With DFT-r2SCAN, we obtain for SrPdGe$_{3}$ (I4mm, #107) a bulk elastic modulus of 80 GPa.

With DFT-r2SCAN, we obtain for Sr$_{2}$Au$_{2}$InGa$_{5}$ (C2, #5) a bulk elastic modulus of 67 GPa.

Calculations on TiAgCoCu (Pmmm, #47) with MACE-MPA-0 (machine-learned potential) (remark: doubtful: it relaxed to a cell whose proportions differ from the given one's by over 8%) yield a bulk elastic modulus of 130 GPa.

Calculations on Be$_{2}$HgZn$_{2}$Te$_{5}$ (I$\bar{4}$m2, #119) with PET-MAD-S 1.6+D3(BJ) (machine-learned potential) yield a bulk elastic modulus of 51 GPa.

Calculations on ZnPd$_{2}$In (P4/mmm, #123) with vdW-DF-cx yield a bulk elastic modulus of 143 GPa.

With DFT-PBEsol, we obtain for LaHfSbO$_{6}$ (P312, #149) a bulk elastic modulus of 138 GPa.

Calculations on PbGeSeO$_{6}$ (P312, #149) with DFT-r2SCAN yield a bulk elastic modulus of 125 GPa.

Calculations on ScMn$_{3}$Ag$_{12}$ (P4/mmm, #123) with MACE-MPA-0 (machine-learned potential) (remark: not the ground state) yield a bulk elastic modulus of 82 GPa.

With MACE-MPA-0 (machine-learned potential), we obtain for Zr2FeZn3 (P63/mmc) a bulk elastic modulus of 114 GPa.

With PET-OMat-S (machine-learned potential), we obtain for YAgAl (P$\bar{6}$2m, #189) a bulk elastic modulus of 76 GPa.

Calculations on Ca$_{3}$YNP$_{2}$ (Immm, #71) with MACE-MPA-0 (machine-learned potential) yield a bulk elastic modulus of 64 GPa.

With SevenNet-l3i5 (machine-learned potential), we obtain for YIn$_{2}$AlN$_{4}$ (P4/mmm, #123) a bulk elastic modulus of 181 GPa.

With MACE-MPA-0 (machine-learned potential), we obtain for Nb5Ir (Cmmm) a bulk elastic modulus of 224 GPa.

With MACE-MPA-0 (machine-learned potential), we obtain for AgInAl$_{2}$O$_{4}$ (P$\bar{6}$m2, #187) a bulk elastic modulus of 145 GPa.

Calculations on ZrTiFe$_{2}$Ir$_{2}$Si$_{2}$ (P$\bar{4}$m2, #115) with PET-OMat-S (machine-learned potential) yield a bulk elastic modulus of 226 GPa.

Calculations on LuCuO3 (Pm-3m) (on the lattice of LaCuO3) with DFT-PBEsol yield a bulk elastic modulus of 140 GPa.

Calculations on Ag2CdSnSTe3 (Cc) with DFT-r2SCAN yield a bulk elastic modulus of 42 GPa.

With SevenNet-0 (machine-learned potential), we obtain for Ru9Pt (P-6m2) a bulk elastic modulus of 285 GPa.

With PET-MAD-S 1.6 (machine-learned potential), we obtain for Ba$_{3}$SiBr$_{2}$ (Immm, #71) a bulk elastic modulus of 23 GPa.

With PET-OMat-S (machine-learned potential), we obtain for MnIr$_{4}$CuGa$_{2}$ (P4/mmm, #123) (remark: not the ground state) a bulk elastic modulus of 228 GPa.

With DFT-PBEsol, we obtain for Cd$_{4}$MgS$_{4}$Te (Imm2, #44) a bulk elastic modulus of 56 GPa.

With PET-OMat-S (machine-learned potential), we obtain for NbCu$_{7}$ (Fm$\bar{3}$m, #225) a bulk elastic modulus of 137 GPa.

Calculations on ScMo$_{2}$AlIn$_{3}$ (Cmmm, #65) (Cmmm order with 50% unlike pairs) with PET-OMat-S (machine-learned potential) yield a bulk elastic modulus of 115 GPa.

With PET-OMat-S (machine-learned potential), we obtain for ZrTa$_{5}$Si$_{4}$ (P4/m, #83) a bulk elastic modulus of 192 GPa.

Calculations on W$_{2}$NbAl$_{5}$ (I4/mmm, #139) (on the lattice of Ti2NbAl5) with PET-OMAD-S (machine-learned potential) yield a bulk elastic modulus of 137 GPa.

With MACE-MPA-0 (machine-learned potential), we obtain for Ru$_{3}$Mo$_{3}$Ni$_{2}$ (P4mm, #99) a bulk elastic modulus of 277 GPa.

Calculations on Na$_{5}$HF$_{4}$ (C2/m, #12) with PET-MAD-S 1.6 (machine-learned potential) yield a bulk elastic modulus of 43 GPa.

Calculations on CeIrAl$_{4}$Sn$_{2}$ (P4/mmm, #123) with DFT-r2SCAN yield a bulk elastic modulus of 79 GPa.

With DFT-PBEsol, we obtain for HgCd$_{3}$S$_{3}$Te (P3m1, #156) (on the lattice of HgMg3S3Te) a bulk elastic modulus of 70 GPa.

Calculations on Ni$_{5}$In$_{3}$ (Cmmm, #65) with DFT-PBEsol yield a bulk elastic modulus of 154 GPa.

With MACE-MPA-0 (machine-learned potential), we obtain for Nb$_{4}$VC$_{3}$ (P6$_{3}$/mmc, #194) a bulk elastic modulus of 252 GPa.

Calculations on PdRu (P$\bar{3}$m1, #164) with DFT-PBEsol yield a bulk elastic modulus of 261 GPa.